First-principles data

| Formula | Symmetry | Method | ΔE$_f$ [eV/atom] |
|---|---|---|---|
| Fe-Pd-Pt compound Fe$_2$PdPt | P4/mmm | r²SCAN | -0.24 |
| ordered Hg$_{0.25}$Cd$_{0.75}$O | Pmn2$_1$ | r²SCAN | -0.94 |
| zirconium carbide (Zr$_4$C$_3$) | I4$_1$32 | r²SCAN | -0.93 |
| rhodium gallium arsenide (Rh$_3$GaAs) | P4/nmm | r²SCAN | -0.57 |
| Rb3ThSbO6 | R-3c | r²SCAN | -2.23 |
| HfRbAsS | R3m | r²SCAN | -1.32 |
| MoY$_7$Si$_8$O$_{28}$ | P1 | HSEsol | -3.30 |
| Cs2Na2SnSi11As10P2 | Pm | r²SCAN | -0.30 |
| B$_5$C$_6$N$_5$ | Cc | r²SCAN | -0.82 |
| Cs3KLi2(PO4)2 | P21/m | r²SCAN | -2.44 |
| Sn$_9$Cd$_{11}$Li$_{18}$SbHS$_{39}$ | P1 | r²SCAN | -0.95 |
| In7GaO12 | C2/c | r²SCAN | -1.86 |
| sodium titanium tungsten nitride (NaTi$_3$W$_2$N$_6$) | R-3m | r²SCAN | -1.26 |
| bismuth cadmium sulfide (Bi$_2$CdS$_4$) | C2/m | r2SCAN+rVV10 | -0.55 |
| Er6Pd2Si | P-62m | BEEF-vdW | -0.54 |
| Be$_2$PbSi$_2$O$_7$ | Pmn2$_1$ | r²SCAN | -2.75 |
| Ca2Ge3O8 | R-3c | r²SCAN | -2.30 |
| Zr4Ta9C11 | P-3m1 | r²SCAN | -0.82 |
| ordered Ga$_{0.75}$Al$_{1.25}$O$_3$ | R3 | r²SCAN | -2.84 |
| NaSiBO$_4$ | P1 | r²SCAN | -2.71 |
| Mg4Ta6Mo6InGeC9 | C2/m | r²SCAN | -0.38 |
| Sc3NbO | Pm-3m | r²SCAN | -1.16 |
| strontium lead sulfide (Sr$_3$PbS$_4$) | R-3m | r²SCAN | -2.01 |
| radium tin oxide (RaSnO$_3$) | Pm-3m | r²SCAN | -2.36 |